First-principles data

VTa2Si6 (#21), +1.5% biaxial strain in the (001) plane / PBE / lattice constant a: 4.787 Å / cell parameter along the b axis: 8.399 Å / lattice constant c: 6.498 Å / mass per unit volume: 7.389 g/cm^3 / ⟨d_NN⟩: 2.540 Å / min. Si–1NN distance: 2.518 Å